Simulation summary

clean (111) surface of copper, reaction [C5H4N]* + MoO2Cl2 → Cl* + [C5H4N]MoO2Cl* at a full inhibitor layer of pyridine (bound by pyridine → C5H4N* + ½ H2; 4.7 per nm²), 1.48 nm² periodic slab model; rev-vdW-DF2//r2SCAN+rVV10 (remark: not checked against measurements; from a constrained structure, not a true saddle); apparent activation energy relative to the separated reactants: 0.75 eV
NbAs (niobium arsenide) [I41md, #109], freestanding [100]-oriented nanowire, 0.81 nm in diameter,, periodic Nb5As5 cell of 10 atoms, current parallel to the wire at 300 K, weighted by atomic-sphere projections; r²SCAN (remark: very sensitive to the Fermi level); fraction of the ballistic conductance carried by undercoordinated atoms: 86.0 %
Cu(CH3CH(CH2)CH3) adsorbed on Al-terminated θ-CuAl2(001); r2SCAN+rVV10//rev-vdW-DF2 (remark: the same calculation in rev-vdW-DF2 missed its lab check); E_form (ref. Cu(s), CH4(g), H2(g)): 2.83 eV
CaSi2 (calcium disilicide) [R-3m, #166], Ca self-interstitial; RPBE (remark: not checked against measurements); defect formation energy (effective), E_f^eff, for the on-stoichiometry crystal at 300 °C: 3.73 eV
bare Mo(110), Mo(CO)6 adsorbed on a full inhibitor layer of CF3COOH (bound by CF3COOH → C2OF3* + O* + ½ H2; 3.9 per nm²), 1.54 nm² cell; rev-vdW-DF2//r2SCAN+rVV10 (remark: not checked against measurements); non-dissociative adsorption energy (negative if bound): -0.47 eV
clean Ru(0001) vs. amorphous HfO2 with 6.7 OH/nm², initial uptake of (cyclopentadienyl)tris(dimethylamido)hafnium after the inhibitor benzaldehyde (100 Pa; a full layer wherever it stays), precursor supplied at 10 Pa; transition-state theory on rev-vdW-DF2//r2SCAN+rVV10 (no better than guessing on published processes) (remark: this method missed its lab check on sticking probabilities; first steps on ideal surfaces, not a film's selectivity; one patch of a glass that a learned potential made; this approach missed its lab check on selectivity; uptake on Ru(0001) may be too high); log10 of the uptake selectivity for Ru(0001) over HfO2 (ratio of rates) at 150 °C: -14.4; log10 of the uptake selectivity for Ru(0001) over HfO2 (ratio of rates) at 250 °C: -13.7; log10 of the uptake selectivity for Ru(0001) over HfO2 (ratio of rates) at 350 °C: -12.9
CoSi2 (cobalt disilicide) [Fm-3m, #225], freestanding [110]-oriented nanowire, 1.32 nm in diameter,, longitudinal transport at 300 K, one 41-atom Co14Si27 unit per period; PBEsol on rescaled r2SCAN geometries (remark: not checked against measurements; functionals differ widely on its moments; its moments gain little, and may vanish with more k-points); ballistic conductance Gb: 10.5 G₀; area-normalized ballistic conductance: 0.595 ×10¹⁵ S/m²; ballistic conductance per unit area normalised by its bulk value: 0.740; ratio of electrical conductivity to that of the bulk for a common constant relaxation time: 0.387
BPSG with an atomic ratio B:P:Si = 3:2:14 (modeled as Si28B6P4O75), reaction P=O + H2O → P(OH)-OH of one molecule with one P=O bond, at one 1.45 Å bond picked as typical, with the attacked P bonded to O at 1.45, O at 1.57, O at 1.57 and O at 1.58 Å, and the double bond's O to P at 1.45 Å, the 1st of 2 such; r2SCAN+rVV10 (remark: barely checked against measurements; the glass is a bond-switching model; probably about 0.2 eV too low, to judge by coupled cluster on molecules); TS energy (relative to the isolated molecule and bare glass): 0.87 eV